Simulation summary

1. Ru₂SrAs₂ [I4/mmm]: DFT-r2SCAN field gradient Vzz at As 3.09 10²¹ V/m², asymmetry η of the gradient at As 0.00, quadrupole resonance frequency of ⁷⁵As 11.6 MHz, quadrupole coupling of ⁷⁵As 23.2 MHz
2. Zr2GeAs3 [P-4m2]: DFT-r2SCAN field gradient Vzz at As -17.27 10²¹ V/m², asymmetry η of the gradient at As 0.00, quadrupole resonance frequency of ⁷⁵As 64.9 MHz, quadrupole coupling of ⁷⁵As 129.8 MHz